Simulation summary

At the WC level, TaNb3P4 (P1) (P1 order with 50% unlike pairs) (remark: doubtful: it includes the strain energy of another functional's geometry) shows a ΔH$_f$ of -1.07 eV atom⁻¹.
At the PW91 level, tetragonal LaYAl$_2$O$_6$ (P4/mmm) shows a ΔH$_f$ of -3.36 eV atom⁻¹.
According to MACE-MPA-0 (machine-learned potential), orthorhombic Hf$_2$CGe (Imm2) has a ΔH$_f$ of -0.17 eV atom⁻¹.
At the GGA-PBE level, orthorhombic Nb$_4$CN$_3$ (Cmmm) shows a ΔH$_f$ of -0.93 eV atom⁻¹.
According to DFT-LDA, hexagonal TaMoSb$_2$Cl$_2$ (P$\bar{6}$m2) has a ΔH$_f$ of -0.46 eV atom⁻¹.
At the PET-MAD-S 1.6 (machine-learned potential) level, trigonal ordered In$_{0.375}$Al$_{0.625}$As (P3m1) shows a ΔH$_f$ of -0.49 eV atom⁻¹.
According to PET-MAD-S 1.6 (machine-learned potential), GaAl3N4 (Cc) has a ΔH$_f$ of -1.41 eV atom⁻¹.
According to GGA-PBE, trigonal LaY$_2$GaO$_6$ (P3m1) has a ΔH$_f$ of -2.85 eV atom⁻¹.
At the PET-MAD-S 1.6 (machine-learned potential) level, orthorhombic AuAg$_9$In$_2$ (Cmmm) shows a ΔH$_f$ of -0.03 eV atom⁻¹.
According to PET-OMat-S (machine-learned potential), trigonal Sn$_5$Ge$_2$Si$_5$ (P3m1) has a ΔH$_f$ of 0.19 eV atom⁻¹.
According to GGA-PBE, hexagonal CaMg$_4$Hf (P$\bar{6}$m2) has a ΔH$_f$ of 0.13 eV atom⁻¹.
According to GGA-PBE, tetragonal Ba$_4$PbSn$_5$O$_{15}$ (P4/mmm) has a ΔH$_f$ of -1.96 eV atom⁻¹.
At the DFT-LDA level, orthorhombic HfSiO$_4$ (hafnium orthosilicate) (Ima2) shows a ΔH$_f$ of -3.28 eV atom⁻¹. When HfSiO4 (hafnon (zircon structure), I41/amd) is measured, the formation enthalpy is -3.5422 eV/atom (298 K, drop solution calorimetry).
At the MACE-MPA-0 (machine-learned potential) level, monoclinic HfGeSi$_2$O$_8$ (Pm) shows a ΔH$_f$ of -2.66 eV atom⁻¹.
According to MACE-MPA-0 (machine-learned potential), orthorhombic In$_2$Sc$_4$AlN$_7$ (Imm2) has a ΔH$_f$ of -1.15 eV atom⁻¹.
At the DFT-LDA level, hexagonal KGaSnO$_4$ (P6$_3$) shows a ΔH$_f$ of -1.94 eV atom⁻¹.
At the MACE-MPA-0 (machine-learned potential) level, tetragonal RbScTa2O6 (I-42m, no. 121) shows a ΔH$_f$ of -2.67 eV atom⁻¹.
At the GGA-PBEsol level, rhombohedral Ru$_2$CoPtSi$_8$ (R$\bar{3}$m) shows a ΔH$_f$ of -0.42 eV atom⁻¹.
At the GGA-PBEsol level, hexagonal Co$_6$TiSiGe$_5$ (P6mm) shows a ΔH$_f$ of -0.41 eV atom⁻¹.
According to revPBE, SnZnO2 (P3m1) has a ΔH$_f$ of -1.11 eV atom⁻¹.
At the GGA-PBEsol level, tetragonal SrCaTi$_2$O$_6$ (I4mm) shows a ΔH$_f$ of -3.20 eV atom⁻¹.
At the WC level, orthorhombic MgCdCuO$_3$ (Cmcm) (remark: doubtful: it includes the strain energy of another functional's geometry) shows a ΔH$_f$ of -1.41 eV atom⁻¹.
At the r²SCAN level, orthorhombic KScNb$_2$O$_6$ (Amm2) shows a ΔH$_f$ of -2.82 eV atom⁻¹.
At the GGA-PBEsol level, cubic AgCuPtSn (F$\bar{4}$3m) shows a ΔH$_f$ of -0.14 eV atom⁻¹.